As1 Au1 Na1 Rb1 (space group P2_1/m) by r²SCAN+rVV10 => effective hole mass parallel to b 0.52 m0, mh* (18° from c) 1.9 m0, mh* (18° from a*) 2.5 m0
As6 O24 Sr1 Zr4 (space group R-3) by DFT (r2SCAN) => hole effective mass in the ab plane 37 m0, c-axis hole effective mass 21 m0
F4 Te1 (space group C2/c) by r²SCAN+rVV10 => c-axis hole effective mass 1.0 m0, hole effective mass perpendicular to the bc plane 21 m0
C14H17NO2 (space group P2_1) by r²SCAN+rVV10 => mh* (2° from c) 2.5 m0, effective hole mass parallel to b 12 m0, mh* (2° from a*) 45 m0
As1 S3 Sb1 (space group Pnma) by r²SCAN+rVV10 => effective hole mass parallel to b 0.76 m0, hole mass along the a-axis 1.2 m0, c-axis hole effective mass 1.2 m0
Ba2CeThO6 (space group P21/c) by DFT (r2SCAN) => effective hole mass parallel to b 1.3 m0, hole effective mass mh* at 7° from [100] 1.6 m0, m* of holes at 7° from the normal to (001) 2.5 m0
Ag2 Hg1 S4 Si1 (space group Pmn2_1) by DFT (r2SCAN) => hole mass along the a-axis 0.54 m0, effective hole mass parallel to b 1.4 m0, c-axis hole effective mass 2.2 m0
Np3 O12 Pu1 Rb4 (space group Fmmm) by DFT (r2SCAN) => effective hole mass parallel to b 14 m0, c-axis hole effective mass 14 m0
Ac3 Mg2 O9 V1 (space group P-3m1) by DFT (r2SCAN) => hole effective mass in the ab plane 1.4 m0, c-axis hole effective mass 8.3 m0
C8H8Cu2Mo4N4O13 (space group P-1) by r²SCAN+rVV10 => effective hole mass parallel to b 23 m0
PdC10N2H10Cl4 (space group C2/m) by r²SCAN+rVV10 => mh* (5° from c) 7.5 m0
Hf1 K2 Mg1 Se4 (space group P2/m) by r²SCAN+rVV10 => effective hole mass parallel to b 0.41 m0, hole effective mass mh* at 6° from [100] 1.3 m0, m* of holes at 6° from the normal to (001) 4.7 m0
LiPO3 (space group P21/c) by DFT (r2SCAN) => hole mass along the a-axis 2.5 m0
Ba2 S4 Ti1 (space group Pnma) by r²SCAN+rVV10 => effective hole mass parallel to b 0.59 m0, hole mass along the a-axis 2.0 m0, c-axis hole effective mass 2.5 m0
Bi1 Ge2 Li1 O6 (space group C2/c) by DFT (r2SCAN) => mh* (8° from a*) 4.2 m0, effective hole mass parallel to b 7.3 m0, mh* (8° from c) 8.2 m0
Sr3LaMnCrO8 (space group Amm2) by r²SCAN+U => hole mass along the a-axis 1.9 m0, effective hole mass parallel to b 2.2 m0